Compound & System & Functional & Remark & Contrib. of named motion to band [%] \\
\hline
bare Mo(110) & band of the bend of NH bonded to two Mo and N (the lower in wavenumber of 2 such; one mode per cell) at the reacting site after the step N2H4 → NHNH2* + H* (N2H4 dissociates at a bond to H), 1.1 nm² cell & r2SCAN+rVV10 & the product may have lower forms & 74 \\
bare ruthenium (0001) substrate & band of the bend of CH bonded to two C and two Ru (mixed with the bend of CH bonded to two C and Ru; skeletal bend at CH bonded to two C and two Ru; the lower in wavenumber of 2 such; one mode per cell) at the reacting site before the step C5H5* → C5H4* + H* (earlier: Cp is adsorbed alone), 1.0 nm² supercell & r2SCAN+rVV10 & - & 46 \\
clean MgO(100) slab & band of the rock of CH3 bonded to Si (mixed with the antisymmetric Si-C stretch of CH3 bonded to Si; the 3rd highest in wavenumber of 3 such; one mode per cell) at the reacting site after the step SiMe3(NMe2) → SiMe3* + NMe2*, 1.4 nm² supercell & r2SCAN+rVV10 & the product may have lower forms & 60 \\
β-Si₃N₄(0001) with NH₂ and NH coverages of 6.0 and 6.0 nm⁻² & band of the rock of CH2 bonded to C and Si (mixed with the rock of CH3 bonded to C; one mode per cell) at the reacting site after the step N-H* + Si(nPr)Cl3 → N-Si(nPr)Cl2* + HCl, 1.5 nm² supercell & r2SCAN+rVV10 & the product may have lower forms & 29 \\
hydroxylated α-cristobalite SiO₂(101) (single silanols, 4.9 OH/nm²) & band of the symmetric B-O stretch of OH bonded to B (mixed with the Si-O stretch of O bonded to B and Si; motion of the slab's own bonds; one mode per cell) at the reacting site before the step B-O-H* + HfCl4 → B-O-HfCl3* + HCl (earlier: BCl3 binds at O-H and loses Cl as HCl, then H2O replaces the grafted group's Cl with OH, releasing HCl (twice)), 1.6 nm² supercell & r2SCAN+rVV10 & less sure, as it couples to atoms that were held & 29 \\
AlN(101̄0) slab with a single H adsorbed on every top-layer N and a single NH₂ on every top-layer Al & band of the torsion of NH2 bonded to Al (mixed with the wag of NH2 bonded to Al; rock of NH2 bonded to Al; one mode per cell) at the reacting site before the step N-H* + MoO2Cl2 → N-MoO2Cl* + HCl, 0.9 nm² supercell & r2SCAN+rVV10 & less sure, as it couples to atoms that were held & 36 \\
hydroxyl-terminated α-Al₂O₃(0001) (15.3 μ-OH/nm²) & band of the symmetric Ru-C stretch of CH bonded to two C and Ru (one mode per cell) at the reacting site after the step O-H* + Ru(EtCp)2 → O-Ru(EtCp)* + EtCpH, 1.4 nm² supercell & r2SCAN+rVV10 & the product may have lower forms; less sure, as it couples to atoms that were held & 57 \\
clean monoclinic ZrO₂(1̄11) surface & band of the rock of CH3 bonded to N (mixed with the antisymmetric N-C stretch of CH3 bonded to N; the 3rd highest in wavenumber of 3 such; one mode per cell) at the reacting site after the step SiMe3(NMe2) → SiMe3* + NMe2*, 1.3 nm² supercell & r2SCAN+rVV10 & the product may have lower forms & 44 \\